{"formula": "ZnInGaO4", "sg": "R3m", "case": "Sb on Zn's site, ordered model, charge +3, no free-carrier scattering, 1e20 defects/cm³", "xc": "r²SCAN + T-matrix and Boltzmann transport", "remark": "this method missed its lab check on dopants that give free carriers; the defect's scattering is probably a little low; the real, disordered material conducts heat much less well", "average defect scattering rate of 0.5 THz phonons from the force-constant difference alone [ns⁻¹]": 0.047}
{"formula": "dissociation of adsorbed CH3OH to adsorbed CH3O and H on Rh(111) with 1.3 preadsorbed acetylacetonate ligands per nm²", "case": "1.57 nm² cell, acac: acetylacetonate", "xc": "harmonic transition-state theory on optB88-vdW//rev-vdW-DF2", "remark": "the same calculation in rev-vdW-DF2 missed its lab check on clean surfaces' barriers", "base-10 logarithm of the forward reaction rate constant in s⁻¹ at 200 °C": 5.0, "base-10 logarithm of the forward reaction rate constant in s⁻¹ at 300 °C": 6.4, "base-10 logarithm of the forward reaction rate constant in s⁻¹ at 400 °C": 7.5, "log10 of the reverse rate constant in s⁻¹ at 300 °C, per site at unit coverages": 6.0}
{"formula": "SnSSe on ZrS2 with the Se plane at the interface (Se-Sn-S upward), midway between AbC AcB and AbC BaC stacking", "case": "registry given bottom first, anions in caps, strained to a shared lattice constant a", "xc": "r²SCAN+rVV10", "remark": "not checked against measurements", "stacking energy with respect to AbC AcB [meV per unit cell]": 19.25, "interlayer distance between facing atomic planes [Å]": 3.225, "electrostatic potential difference (vacuum above minus vacuum below) [mV]": -246.5}
{"formula": "surface dissociation step RuH2* + * → RuH* + H* on Al/Ru-terminated RuAl(110)", "xc": "harmonic transition-state theory on r²SCAN+rVV10//rev-vdW-DF2", "remark": "the same calculation in rev-vdW-DF2 missed its lab check on barriers; the slab's lower magnetic state isn't used", "log10 of the reverse rate constant in s⁻¹ at 300 °C, per site at unit coverages": 8.2}
{"formula": "bare Ge(100), with buckled dimers (p(2×2))", "case": "band of the antisymmetric N-C stretch of CH3 bonded to N (mixed with the rock of CH3 bonded to N; the higher in wavenumber of 2 such; 4 modes per cell) at the reacting site after the step Hf(NMe2)4 → Hf(NMe2)3* + NMe2*, 1.3 nm² cell", "xc": "PBEsol", "remark": "another conformer than in r2SCAN+rVV10; the product may have lower forms", "average interatomic distance in the bonds that stretch [Å]": 1.448}
{"formula": "first transition state in the aqueous cleavage of the Si-O bond of Si(OH)3-OHf(OH)3 (a cluster model of a silicate of Hf) by F⁻", "case": "3 further explicit waters, etchant at 1 mol/L, associative path; at this point: Si-F forms", "xc": "B3LYP-D4/C-PCM", "absolute value of the imaginary frequency [cm⁻¹]": 139, "entering group–reaction centre–leaving group angle [°]": 87}
{"formula": "wurtzite AlN with Mg on 37.5% of the cation sites and Mo on 12.5% of the cation sites", "case": "stress-free, one quasi-random Al24Mg18Mo6N48 cell, lowest unconstrained path found for polarization reversal in 48 formula units", "xc": "r2SCAN", "remark": "not checked against measurements; an electronic state is unsure; a structure has almost no gap, so the k-mesh may be too coarse; the saddle is unconfirmed; a structure wasn't relaxed in its final electronic state; sensitive to the k-mesh or electronic state", "ferroelectric switching energy barrier [meV per formula unit]": 34.3}
{"formula": "α-Al2O3", "sg": "R-3c", "case": "La on Al's site next to La on Al's site, charge +1, spin 1/2, about C1 symmetry, nucleus: O with 4 Al at 1.84 to 1.99 Å, 2.57 Å from the atom with the most spin", "xc": "r²SCAN on HSE06 geometries", "¹⁷O CQ [MHz]": 2.14, "net spin within the atom's Voronoi cell [electrons]": 0.031}
{"formula": "amorphous In-Ga-Zn-O (In:Ga:Zn = 1:3:6)", "case": "O atom (neighbours Ga at 1.84 Å (which has 4 O), Zn at 1.96 Å (3 O), Zn at 2.09 Å (5 O), Zn at 2.23 Å (4 O); 2.83 Å from the defect) at an O vacancy holding one H (charge +1; as H on metal; the missing O was bonded to 1 Ga and 3 Zn; nearest metals Ga at 1.8 Å, Zn at 2.0 Å, Zn at 2.3 Å, Zn at 2.8 Å and Ga at 3.4 Å)", "xc": "r2SCAN", "remark": "not checked against measurements; a learned potential made the glass; without the cell's charged background, about 0.2 eV higher per unit of positive charge; with the core hole its sign may differ", "O 1s XPS binding energy shift (initial-state approximation) referenced to the mean of all O sites in the defect-free film [eV]": 0.04, "initial-state O 1s core-level binding energy shift relative to the same atom in the defect-free structure [eV]": 0.48}
{"formula": "amorphous phase of HfSiO4", "case": "reaction Hf-O + HBr → Hf-Br + H-O of one molecule with one Hf-O bond, lowest identified by screening such bonds", "xc": "PBE0-D3(BJ) on r²SCAN+rVV10 geometries", "remark": "the same calculation in r2SCAN+rVV10 missed its lab check on reaction energies; a learned potential made the glass; the search is unsure in glasses with a metal; the attacked bond doesn't fully break", "energy of reaction from the separated gas molecule and glass, negative when energetically favored [eV]": -1.45}
{"formula": "a-InGaO (In:Ga = 1:5)", "case": "O atom (bonded to 3 In and 1 Ga; 3.41 Å from the defect) at an O vacancy (charge +2; the missing O was bonded to 1 In and 2 Ga; nearest metals In at 2.3 Å, Ga at 2.5 Å, Ga at 2.9 Å, Ga at 3.1 Å and Ga at 3.3 Å)", "xc": "r2SCAN", "remark": "not checked against measurements; a learned potential made the glass; includes a lasting rearrangement of the glass; without the cell's charged background, about 0.2 eV higher per unit of positive charge; with the core hole its sign may differ", "O 1s XPS binding energy shift (initial-state approximation) referenced to the mean of all O sites in the defect-free film [eV]": 0.44, "initial-state O 1s core-level binding energy shift relative to the same atom in the defect-free structure [eV]": -0.50}
{"formula": "SiF4 adsorbed on Ir(100)", "xc": "RPBE//rev-vdW-DF2", "remark": "the same calculation in rev-vdW-DF2 missed its lab check", "E_ads (negative if bound) [eV]": 0.11, "E_form (ref. HF(g), SiH4(g), H2(g)) [eV]": -4.53}
{"formula": "clean monoclinic ZrO2(-111) slab", "case": "intact adsorbed MgCp2, at a coverage of 0.75/nm²", "xc": "r²SCAN on r²SCAN+rVV10 geometries", "remark": "partly dissociated, with a bond stretched by over 18%", "adsorbate-induced VL shift vs. the surface before adsorption [eV]": -0.11}
{"formula": "N-modified Cu(110) (8.4 N nm⁻² added to the bare surface)", "case": "recoil ejection of N from the surface, PKA: outermost N with 4 N–Cu bonds to the surface, direction: outward normal, cell: 0.72 nm², temperature: 0 K", "xc": "r²SCAN molecular dynamics", "remark": "this method missed its lab check on differences between elements' cohesive energies", "recoil energy threshold [eV]": 5.98, "threshold recoil energy divided by the unrelaxed removal energy": 1.09}
{"formula": "aqueous cleavage of the Ge-O bond of Ge(GeH3)2(OH)-OGeH3 (a cluster model of germanium's native oxide) by F⁻", "case": "3 added explicit waters, c(etchant) = 1 mol/L, along the associative path", "xc": "ωB97M-V/C-PCM//B3LYP-D4", "remark": "this method missed its lab check", "free energy of the pre-reaction complex with respect to the isolated reactants at 25 °C [kJ/mol]": 26.4, "ΔG_TS1 relative to the sum of the isolated reactants (Ge–F bond making, T = 25 °C) [kJ/mol]": 39.2, "Gibbs energy of the addition intermediate at 25 °C measured from the isolated reactants [kJ/mol]": 31.6, "Gibbs free energy ΔG at 25 °C of the second transition state, in which the Ge–O bond breaks and H is transferred, referenced to infinitely separated reactants [kJ/mol]": 58.4, "ΔG of the product complex vs. separated reactants (25 °C) [kJ/mol]": 59.0}
{"formula": "an NbOI2-type monolayer of TiOBr2", "case": "in a form that is antipolar, with alternate rows of cells reversed, on the polar form's lattice", "xc": "PBEsol", "remark": "not checked against measurements", "E_rel (reference: polar structure) [meV per 8-atom cell]": 1.9}
{"formula": "Ga2O3 (amorphous)", "case": "O atom (neighbours Ga at 1.89 Å (which has 4 O), Ga at 1.91 Å (4 O), Ga at 2.01 Å (5 O); 1.68 Å from the defect) at an O vacancy (charge +2; the missing O was bonded to 3 Ga; nearest metals Ga at 1.6 Å, Ga at 2.0 Å, Ga at 2.1 Å, Ga at 3.6 Å and Ga at 3.6 Å), broadening width 1 eV, energies corrected to reproduce the experimental peak in ZnO", "xc": "LAK with a full core hole on r²SCAN geometries", "remark": "such values missed their lab check; a learned potential made the glass; includes a lasting rearrangement of the glass", "O K-edge absorption onset at a cross section of 0.25 Mb [eV]": 532.46, "O K-edge absorption centroid position in the 528–548 eV window [eV]": 538.36, "location of the 1st of 2 maxima in the O K-edge absorption cross-section [eV]": 534.6, "position of the 2nd of 2 oxygen K-edge absorption peaks [eV]": 540.8}
{"formula": "a-GaZnO (Ga:Zn = 5:1)", "case": "O atom (bonded to 2 Ga and 1 Zn; 2.42 Å from the defect) (the higher in coupling of 2 such) at interstitial H (charge -1; as a hydroxyl; nearest metals Ga at 2.5 Å, Zn at 2.6 Å, Ga at 2.7 Å, Zn at 2.8 Å and Ga at 3.0 Å)", "xc": "LAK on r²SCAN geometries", "remark": "such values missed their lab check; a learned potential made the glass; metals trap two of the electrons", "¹⁷O NMR quadrupolar coupling parameter C_Q [MHz]": 4.53}
{"formula": "a single Bi adatom on bare GaN(10-10)", "case": "unreacted with the surface", "xc": "r²SCAN+rVV10", "remark": "this method missed its lab check", "energy required to remove the adatom from the surface to vacuum as a free atom [eV]": 2.10}
{"formula": "silanol-terminated SiO2 (α-cristobalite, (101) face) with 4.9 single ≡Si–OH sites per nm²", "case": "Ti atom (in C9H21O3Ti; bonded to 3 O, and to O of the surface) of the adsorbed product of the step O-SiMe3* + Ti(OiPr)4 → O-Ti(OiPr)3* + SiMe3(OiPr) (earlier: SiMe3(NMe2) binds at O-H and loses NMe2 as HNMe2), at a coverage of 0.61/nm²", "xc": "PBEsol ΔSCF on r²SCAN+rVV10 geometries", "remark": "not checked against measurements; the product may have lower forms; less sure for a transition metal in a compound", "core-level Ti 2p3/2 binding-energy shift (relative to Ti bonded to 4 O in gaseous Ti(OiPr)4) [eV]": 0.86}
{"formula": "Mo(CO)6/In0.5Ga0.5As(110) adsorption system with a bare substrate", "case": "not dissociated, surface concentration 0.69E14 cm-2", "xc": "HSE06-D3//r²SCAN+rVV10", "remark": "the same calculation in r2SCAN+rVV10 missed its lab check; the alloy is an ordered stand-in", "adsorption energy E_ads (negative = exothermic) [eV]": -0.74}
{"formula": "bilayer of GaSe-type Ga2SSe (Se-Ga-Ga-S from the bottom) on SnS2 in AbC BaaB stacking", "case": "registry given bottom first, anions in caps, strained to a shared lattice constant a", "xc": "rev-vdW-DF2 with spin-orbit coupling", "remark": "not checked against measurements", "vacuum-aligned VBM (upper-side vacuum as zero, at 0.25 of the Γ-to-K path) [eV]": -6.240, "fraction of the VBM probability density in layer 1 from the bottom [%]": 8, "fraction of the VBM probability density in layer 2 from the bottom [%]": 92, "conduction band minimum at M relative to the top vacuum level [eV]": -5.707, "contribution of layer 1 from the bottom to the conduction band minimum [%]": 98, "contribution of layer 2 from the bottom to the conduction band minimum [%]": 2}
{"formula": "NiSi2", "sg": "Fm-3m", "case": "Ru migration by the vacancy mechanism, on Ni's site, paired with a vacancy of Ni", "xc": "r2SCAN", "remark": "not checked against measurements", "vacancy–solute binding energy, positive for attraction [eV]": 0.03}
{"formula": "initially bare GaAs(110), after adsorbing 13.3 Cl per nm²", "case": "removal of one surface atom as GaCl3(g), 1.35 nm² cell", "xc": "r²SCAN+rVV10", "remark": "not checked against measurements; a rebuilt layer, which a real surface needn't reach; an upper bound", "E_rem, lowest value among the sites found, any ligands sourced from the surface [eV]": 0.93}